compound & symmetry & theory & elastic shear modulus [GPa] & modulus of elasticity [GPa] \\
\hline
Bi2VSbO6(SeO4)2 & P-31c, trigonal & r²SCAN+rVV10 & 24 & 63 \\